Simulation summary

| formula | symmetry | system | method | remark | result |
|---|---|---|---|---|---|
| wurtzite magnesium telluride | - | Sr on the Mg site, 1 of 24 replaced | r²SCAN+D3(BJ) | - | energy of substitution -1.02 eV |
| cubic HfZrMoIr | F-43m | - | HSEsol+SOC | - | calculated energy gap 0.00 eV |
| monoclinic CaZrAsPO8 | Cm | - | MACE-MPA-0 (machine-learned potential) | - | G_VRH 37.27 GPa; Young's modulus (Voigt–Reuss–Hill average) 92.32 GPa; highest Γ-point phonon frequency of the simulation cell 1101 cm^-1; mixing enthalpy with respect to C2/m CaZrP2O8 and C2/m CaZrAs2O8 3.909 meV atom⁻¹; polycrystalline Poisson's ratio ν (Hill average) 0.238; vL (polycrystal) 5.560 km/s |
| iron metagermanate clinopyroxene(110) surface | C2/c | t_film = 13.0 Å | HSE06 | - | ionization potential 5.44 eV |
| orthorhombic Sc4Ag2MgCu | Amm2 | - | SOGGA11 | - | density of states N(E) averaged over approximately EF ± 0.4 eV 0.877 states/eV per atom |
| HfTaNb2S8 | - | free-standing 2D crystal | rMS-RPBEl | - | workfunction 5.43 eV |
| HfTiCr4 | F-43m | - | HSE12s | - | density of states N(E) averaged over approximately EF ± 0.4 eV 0.489 states/eV per atom |
| rhombohedral Co2Pd3(10-11) surface | R-3m | t_film = 9.2 Å | PBEsol | - | workfunction 4.87 eV |
| rhombohedral ordered Ba0.5Sr0.375Ca0.125Te | R-3m | - | PBEsol | - | effective mass of electrons 0.35 m_0 |
| trigonal Ba3ScTa2O9 | P-3m1 | - | r²SCAN | - | a-axis length 5.814 Å; unit-cell parameter c 7.123 Å |
| tetragonal Ti3Nb2C2N3 | I4/mmm | - | PET-OMAD-S (machine-learned potential) | - | volume per atom 10.1 Å3/atom |
| tetragonal CaC4O4 (calcium squarate) | I41/amd | (110) surface plane, t_film = 4.9 Å | r²SCAN | - | ionization potential 7.08 eV |
| Ba3Ga2Si4 | C2/m | - | SOGGA | - | density of states N(E) averaged over approximately EF ± 0.2 eV 0.457 states/eV per atom |
| orthorhombic ordered In0.5Ga0.5P0.25Sb0.75 | Amm2 | neutral Sb on the P site, 32-site supercell | HSE06 | - | calculated energy of the lowest unoccupied state relative to the highest occupied state 0.039 eV |
| monoclinic MgZrTa2O8 | P2 | neutral H interstitial, relative to the pure elements, supercell of 24 atoms | HSE06 | doubtful: it includes the strain energy of another functional's geometry | formation energy 2.16 eV |
| orthorhombic CaLa3Te4 | Cmmm | neutral Ca interstitial, 32-site supercell | HSE06 | - | density of states N(E) averaged over approximately EF ± 0.4 eV 0.455 states/eV per atom |
| Hf2Ni4ZnIn | - | (10-10) film, about 7 Å thick | TM | - | workfunction 4.06 eV |
| orthorhombic Na2ZnSn2S6 | Fdd2 | Sb on the Sn site, 1 of 8 replaced | HSE06 | - | calculated energy of the lowest unoccupied state relative to the highest occupied state 0.000 eV |
| Ti2Nb3Ru5 | - | (100)-oriented film, ~13 Å thick ({211} of the parent cubic lattice), outermost Ru replaced by Ni | HSE06 | - | workfunction 3.86 eV |
| rhombohedral Pt3Cu2(10-11) surface | R-3m | t_film = 9.4 Å | PET-MAD-S 1.6 (machine-learned potential) | - | surface energy per unit area 2.14 J m⁻² |
| YPtPdIn | P63mc | Sr substituting for Y, 1 in 8 | v2-sregTM | - | density of states N(E) averaged over approximately EF ± 0.4 eV 0.529 states/eV per atom |
| monoclinic Ti5Pt4NiGe5 | Cm | neutral Ni on the Ge site (site 1 of 5), relative to the pure elements, supercell of 45 atoms | HSE06 | doubtful: it includes the strain energy of another functional's geometry | formation energy 3.83 eV |
| monoclinic ordered Hf0.5Ti0.5Ni(010) surface | P21/m | t_film = 4.0 Å | LDA | - | workfunction 4.41 eV |
| hexagonal BaPdP | P-6m2 | neutral Ba on the Pd site, 24-site supercell | HSEsol | doubtful | density of states N(E) averaged over approximately EF ± 0.4 eV 0.285 states/eV per atom |